With DD-RSH-CAM, we obtain for Bi_Ga in orthorhombic Bi3GaS6 (Cmc21) (remark: further charges may be stable) a (2+/+) level relative to the valence band maximum of 0.68 eV, a (2+/+) level's depth below the conduction band minimum of 1.44 eV, a (+/0) level relative to the valence band maximum of 0.68 eV and a (+/0) level's depth below the conduction band minimum of 1.44 eV. With HSE06 hybrid DFT, we obtain for interstitial Se in HgCd3Se4 (Pmn21) a (2+/+) level relative to the valence band maximum of 0.36 eV, a (2+/+) level's depth below the conduction band minimum of 0.77 eV, a (+/0) level relative to the valence band maximum of 0.42 eV and a (+/0) level's depth below the conduction band minimum of 0.72 eV. With HSE06 hybrid DFT, we obtain for Sr_Ag in stannite-type Ag2ZnSnS4 a (+/0) level relative to the valence band maximum of 1.32 eV and a (+/0) level's depth below the conduction band minimum of 0.02 eV. Calculations on C_N in triclinic ZnGa3ON3 (P1) (1a (0.49, 0.5, 0.19)) with HSE06 hybrid DFT yield a (0/-) level relative to the valence band maximum of 0.78 eV and a (0/-) level's depth below the conduction band minimum of 1.83 eV. With r2SCAN meta-GGA, we obtain for a Li_Be-V_Be pair in α-BeO (remark: Li_Be–v_Be can rearrange into a lower defect) a (0/-) level relative to the valence band maximum of 0.95 eV, a (-/2-) level relative to the valence band maximum of 1.72 eV and a (2-/3-) level relative to the valence band maximum of 2.65 eV. With HSE06 hybrid DFT, we obtain for Ga_i in monoclinic Sr5Ga6O14 (P21/c) a (3+/+) level relative to the valence band maximum of 2.76 eV and a (3+/+) level's depth below the conduction band minimum of 2.00 eV. Calculations on Ni on Mo's site in MoSeS (P-3m1) with HSE06 hybrid DFT (remark: further charges may be stable) yield a (0/-) level relative to the valence band maximum of 0.56 eV, a (0/-) level's depth below the conduction band minimum of 0.70 eV, a (-/2-) level relative to the valence band maximum of 1.14 eV and a (-/2-) level's depth below the conduction band minimum of 0.12 eV. Calculations on Pt_Al in wurtzite AlN (P63mc) with HSE06 hybrid DFT yield a (2+/+) level relative to the valence band maximum of 0.59 eV, a (2+/+) level's depth below the conduction band minimum of 5.01 eV, a (+/0) level relative to the valence band maximum of 1.60 eV, a (+/0) level's depth below the conduction band minimum of 3.99 eV, a (0/-) level relative to the valence band maximum of 2.83 eV and a (0/-) level's depth below the conduction band minimum of 2.76 eV. Calculations on In on Ba's site in BaIn2Se4 (Fddd) (site 8a at 0.12 0.12 0.12) with r2SCAN+rVV10 with HSE06 band edges yield a (+/0) level relative to the valence band maximum of 1.03 eV, a (+/0) level's depth below the conduction band minimum of 1.64 eV, a (0/-) level relative to the valence band maximum of 1.31 eV and a (0/-) level's depth below the conduction band minimum of 1.36 eV. With HSE06 hybrid DFT, we obtain for Hg_i in orthorhombic Rb2Hg3S4 (Ibam) (remark: further charges may be stable) a (2+/0) level relative to the valence band maximum of 1.67 eV and a (2+/0) level's depth below the conduction band minimum of 1.06 eV. With HSE06 hybrid DFT, we obtain for Nb on Hf's site next to a vacancy of O in monoclinic HfO2 (P21/c) a (0/-) level relative to the valence band maximum of 4.61 eV, a (0/-) level's depth below the conduction band minimum of 1.08 eV, a (-/2-) level relative to the valence band maximum of 5.38 eV, a (-/2-) level's depth below the conduction band minimum of 0.31 eV, a (2-/3-) level relative to the valence band maximum of 5.51 eV and a (2-/3-) level's depth below the conduction band minimum of 0.18 eV. Calculations on V_Al in monoclinic In3AlN4 (Cm) with r2SCAN with HSE06 band edges (remark: further charges may be stable) yield a (3+/+) level relative to the valence band maximum of 0.53 eV, a (3+/+) level's depth below the conduction band minimum of 0.88 eV, a (+/-) level relative to the valence band maximum of 1.35 eV and a (+/-) level's depth below the conduction band minimum of 0.06 eV. Calculations on Li on Mg's site in Mg2GeSe4 (Pnma) (site 4c at 0.23 0.25 0.5) with DD-RSH-CAM yield a (+/-) level relative to the valence band maximum of 0.74 eV and a (+/-) level's depth below the conduction band minimum of 2.19 eV. Calculations on P_N in cubic Zr3N4 with DD-RSH-CAM yield a (2+/0) level relative to the valence band maximum of 0.55 eV and a (2+/0) level's depth below the conduction band minimum of 0.89 eV. Calculations on Mg on Dy's site in Dy2O3 (Ia-3) (site 8a at 0 0 0) with DD-RSH-CAM (remark: further charges may be stable; 4f levels left out) yield a (2+/+) level relative to the valence band maximum of 1.88 eV, a (2+/+) level's depth below the conduction band minimum of 5.03 eV, a (+/-) level relative to the valence band maximum of 2.10 eV and a (+/-) level's depth below the conduction band minimum of 4.81 eV. With HSE06 hybrid DFT, we obtain for Sn_Bi in monoclinic Bi2O2(SO4) (C2/c) a (+/-) level relative to the valence band maximum of 2.24 eV and a (+/-) level's depth below the conduction band minimum of 1.79 eV.